DFT results

Within CCSD(T)//PBE0-D3(BJ), the gas-phase reaction Pt(CH2CHCH2)2 → Pt + CH2CHCH2CH2CHCH2 (remark: the same calculation in ωB97M-V missed its lab check on main-group barriers; the saddle lies below the separated products; the products need a change of spin) is found to have an activation enthalpy at 298 K (one step) of 214.4 kJ/mol.

(cyclopentadienyl)tris(dimethylamido)hafnium adsorbed on a full inhibitor layer of ethanethiol (bound by EtSH → C2H5S* + ½ H2; 6.1 per nm²), less one molecule per cell, on bare W(110) (1.48 nm² cell) was studied in rev-vdW-DF2//r²SCAN+rVV10 (remark: not checked against measurements), where its molecular ΔE$_{ads}$ (negative for binding) equals -0.34 eV.

Within HSE06 (relaxed in HSE06), O-site N in amorphous In-Ga mixed oxide ([In]:[Ga] = 1:1) (averaged across sites, E$_F$ at the CBM, relative to half the N$_2$ and half the O$_2$ energies) (remark: a learned potential made the glass; not checked against measurements, and a related check on crystals missed) is found to have a formation energy of the defect in the +1 charge state of 5.33 eV, a formation energy of the defect in the 0 charge state of 4.68 eV and a formation energy of the defect in the -1 charge state of 3.79 eV.

the gas-phase addition of BH$_3$ to MoOF$_4$ to form MoH(BH$_2$O)F$_4$ was studied in transition-state theory with Eckart tunneling on r²SCAN-D4//ωB97X-D3(BJ) (remark: not checked against measurements; may be far slower at low pressure), where its log10 k$_{HPL}$ at 100 °C (k in cm³/molecule/s) equals -15.7, its log10 k$_{HPL}$ at 200 °C (k in cm³/molecule/s) equals -15.1, its log10 k$_{HPL}$ at 300 °C (k in cm³/molecule/s) equals -14.7 and its log10 k$_{HPL}$ at 400 °C (k in cm³/molecule/s) equals -14.4.

The silver impurity atom on the (0001) facet of Ru (P6$_3$/mmc) ((01$\bar{1}$9) vicinal surface, no reconstruction, A/B step alternation, avg. terrace width 10.5 Å, B step (close-packed edge, triangular microfacet), 1 Ag per 8.1 Å of step length, Ag terrace adatom (fcc site)) was studied in PBEsol (remark: converged only to about 0.04 eV), where its work function minus that of the bare surface equals -0.25 eV.

Within RPBE//rev-vdW-DF2, H$_2$O* → OH* + H* on the Ni/Si-terminated NiSi(010) surface (lattice parameters b < a < c) (remark: not checked against measurements) is found to have a reaction energy for separately adsorbed reactants and products of -1.02 eV.

The reaction C3H9OSi* + H* → C3H10OSi at a full inhibitor layer of hexamethyldisilazane (bound by SiMe3(NHSiMe3) + H* → SiC3H9* + SiC3H11N; 2.8 per nm²) on amorphous SiO$_2$ with 4.1 OH/nm² (1.45 nm² periodic slab model) was studied in transition-state theory on optB88-vdW//r²SCAN+rVV10 (remark: r2SCAN+rVV10 missed its lab check on layers' densities and losses; a lower path may exist; an unconfirmed saddle; one patch of a glass that a learned potential made; the slab has a lower form; with estimated vibrations), where its Arrhenius activation energy of the forward reaction at 250 °C equals 1.51 eV, its common logarithm of the forward-reaction rate coefficient in s⁻¹ at 250 °C equals -1.1 and its log10 of the reverse rate constant in s⁻¹ at 250 °C equals 10.5.

gaseous [(CuH)2]⁻ (doublet, anion of: copper monohydride dimer) was studied in ωB97X-D3(BJ), where its minimum H atomic spin population (Hirshfeld) equals 0.00 and its highest Hirshfeld atomic spin density on any H atom equals 0.05.